DFT results

When cubic BeAlB (beryllium aluminum boride) (F-43m, No. 216) (temperature: 300, grain: 20, mass of: Al, mass: 120.0) is calculated with Boltzmann equation in r2SCAN+rVV10, with Al's mass set to 120, the mean width of the phonons, as a share of their frequency, at 300 K by the Boltzmann equation in r2SCAN, with one element's mass changed is 1.44 %, the share of the lattice thermal conductivity that is tunnelling between modes at 300 K by the Boltzmann equation in r2SCAN, with one element's mass changed is 1.06 %, the share of the heat-carrying phonons' scattering that is by four-phonon collisions at 300 K by the Boltzmann equation in r2SCAN, with one element's mass changed is 7.9 % and the free path beyond which half of the heat is carried at 300 K by the Boltzmann equation in r2SCAN, with one element's mass changed is 83.1 nm.